{"compound": "Ag3ClF2", "space_group": "Pmmn", "method": "HSE06", "theoretical minimum direct band gap [eV]": 1.93, "theoretical electronic band gap E_g with SOC included [eV]": 1.52}